Computed values

PBEsol run on low-cristobalite SiO2(101) (single-silanol coverage: 4.9 nm⁻²), band of the O-H stretch of hydrogen-bonded OH bonded to Hf and Si (one mode per cell) at the reacting site after the step O-HfCl3* + H2O2 → O-HfCl2(OOH)* + HCl (earlier: HfCl4 binds at O-H and loses Cl as HCl), supercell cross-section 1.6 nm² (remark: such values missed their lab check in r2SCAN+rVV10; the product may have lower forms) finished: harmonic frequency ω = 3114 cm^-1